DFT results

Compound & Space group & Theory & Remark & ΔH$_{mix}$ relative to YFeB (P4/nmm) and YFeC (P4/nmm) [meV per atom] \\
\hline
Fe$_{4}$Y$_{4}$B$_{3}$C & I4mm & LDA & doubtful: it includes the strain energy of another functional's geometry & 12.82 \\